Q: What does PBE0-D3(BJ)/SMD//B3LYP-D4 give for the rupture of the Al–O linkage of Al(OH)2(H2O)–OSi(OH)3 (a molecular model of aluminum silicate) on reaction with HBr in water (3 more waters included explicitly, 1 mol dm⁻³ etchant with its components already associated, metal first takes up the new ligand) (remark: this method missed its lab check; the metal has fewer neighbors than in many solids, so may react far more easily than its film; the metal may hold too few waters; ωB97M-V's barriers on metals are below measured ones; forms with a further bridge, which can be much lower, were left out)?
A: The Gibbs free energy barrier at 25 °C (largest rise from the reactants or any preceding minimum) is 55.1 kJ mol⁻¹ and the log10 of the Eyring rate constant per bond (s⁻¹) at 25 °C and 1 M preassociated etchant is 3.1.

Q: What does DLPNO-CCSD(T)/CBS//B3LYP-D4 plus ωB97M-V/SMD solvation give for the aqueous cleavage of the Si-O bond of SiH2(GeH3)-OH (a cluster model of SiGe) by acid hydrolysis with H3O⁺ (3 further explicit waters, etchant at 1 mol/L, associative path) (remark: this method missed its lab check; probably too high, as the hydronium must stay beside the bond)?
A: The Gibbs free energy barrier at 25 °C (largest rise from the reactants or any preceding minimum) is 52.6 kJ mol⁻¹ and the decadic logarithm of the Eyring–Polanyi rate per bond in s⁻¹ at 25 °C with etchant at 1 mol dm⁻³ is 3.6.